DFT results

According to r²SCAN, a (11-20)-oriented B3Ir surface (P-6m2, #187) (4.4 Å thin film) has a mean density of states in a window of roughly ±0.2 eV centred on E_F of 0.370 states/eV per atom.
At the HSE06 level, a (0001)-oriented AuPt2Sn4 surface (R-3m, #166) (9.2 Å thin film) shows a mean density of states in a window of roughly ±0.2 eV centred on E_F of 0.513 states/eV per atom.